orthorhombic Rb2PbSnIBr5 (#47), on the lattice of Cs2PbSnIBr5; PBEsol; ⟨d_NN⟩ 3.129 Å; mean bond length between the Rb site and its 12 nearest neighbours 4.164 Å
tetragonal Pt6ZnSn (#123), +2.4% uniaxial strain along [001], other dimensions held; PBE; ⟨d_NN⟩ 2.798 Å; minimum distance from Sn to its nearest neighbors 2.824 Å; longest Sn bond length in the first coordination shell 2.885 Å